Calculated properties

ordered In0.5Ga0.5As0.75Sb0.25 [Fmm2] by PBEsol+D3 (remark: doubtful: it includes the strain energy of another functional's geometry) -> formation energy -0.19 eV/atom